Computed values

We ran DFT-r2SCAN on UAl2Ge in P4/mmm and found that its shear modulus is 66 GPa and its Young's modulus is 159 GPa.
When CrTi2O6 in P-31m is calculated with DFT-PBEsol, the shear modulus is 135 GPa and the Young's modulus is 339 GPa.
We ran r2SCAN+rVV10 on nickel cobalt sulphide (NiCo2S4) in Fd-3m and found that its shear modulus is 61 GPa and its Young's modulus is 160 GPa.
When HfTi4N4 in C2/m is calculated with DFT-r2SCAN, the shear modulus is 130 GPa and the Young's modulus is 330 GPa.